Computed values

ordered SrHf0.5Zr0.5O3 [No. 123], P = 8 GPa
functional: GGA-PBEsol
volume per atom: 13.3 Å3/atom

Fe3NiZr2 [No. 194]
functional: GGA-PBE
total magnetic moment per atom: 0.02 μB/atom